Simulation summary

| Compound | Symmetry | System | Theory | Remark | Result |
|---|---|---|---|---|---|
| alpha-osmium tetraphosphide | P2$_1$/c | (010) surface, 4.7 Å thick film | HISS | - | ionization potential (IP) 5.98 eV |
| Ru$_2$NiCu$_5$ | P3m1 | - | r²SCAN | - | calculated E$_g$ 0.00 eV |
| LaRhSn$_2$ | P2$_1$/m | - | AM05 | - | DOS within ~0.4 eV of E$_F$ 0.435 states/eV per atom |
| VB$_3$ | C2/m | (001) surface, 11.0 Å thick film | mBEEF | doubtful: it includes the strain energy of another functional's geometry | γ$_{surf}$ 3.58 J m⁻² |
| Sr$_4$SbTe$_3$ | Pm$\bar{3}$m | neutral Te vacancy (VTe), 32-site supercell | r2SCAN+SOC | - | DOS within ~0.4 eV of E$_F$ 0.384 states/eV per atom |
| Cu2SiS3 | Fdd2 | (010) surface, 16.5 Å film | DFT-LDA | doubtful: the result may owe much to the strain of another method's geometry | CBM depth below vacuum 4.25 eV |
| In$_2$Al$_5$P$_3$As$_4$ | R3m | substitutional Te on the P site (TeP) (next to 4 Al), substitution level 1/9 | DFT-LDA | doubtful: it includes the strain energy of another functional's geometry | substitution energy E$_{sub}$ 1.23 eV |
| Hf$_3$Cu$_4$SiGe | P$\bar{6}$ | - | HSE | doubtful: it includes the strain energy of another functional's geometry | energy of mixing ΔE$_{mix}$ (reference states: Hf$_3$Cu$_4$Si$_2$ and Hf$_3$Cu$_4$Ge$_2$, both in space group P$\bar{6}$2m) -0.945 meV atom⁻¹ |
| beta-Ti3Au | Pm-3n | - | MVS | - | DOS within ~0.4 eV of E$_F$ 1.016 states/eV per atom |
| Sr6Rh2Ag | P-31m | (10-10) surface, 12.7 Å film | r2SCAN+SOC | - | DOS within ~0.2 eV of E$_F$ 0.657 states/eV per atom |
| BeHg$_3$S$_4$ | Cm | neutral interstitial H (H$_{i}$), 32-atom cell, chemical potentials of the pure elements | HSE | doubtful: it includes the strain energy of another functional's geometry | formation enthalpy 1.13 eV |
| Ga$_4$BAs$_4$Sb | R3m | (11$\bar{2}$0) surface, 5.9 Å thick film | r²SCAN | - | average nearest-neighbour interatomic distance 2.318 Å; separation of the film's two opposite outermost atomic planes 5.069 Å; minimum interatomic distance 1.734 Å |
| Rb$_2$Te$_5$ | C2/m | - | MACE-MPA-0 (machine-learned potential) | - | ΔH$_f$ -0.57 eV atom⁻¹ |
| La3CrO | Pm-3m | - | HSE | - | calculated E$_g$ 0.00 eV |
| Sr$_2$In$_2$O$_5$ | - | (100) slab, about 14 Å thick, orientation given in the ordered crystal's axes, with lead in place of the outermost strontium | HISS | - | ionization potential (IP) 5.80 eV |
| BaAgVTe3 | P21/m | (001) surface, 9.5 Å film | r²SCAN | - | WF 5.05 eV |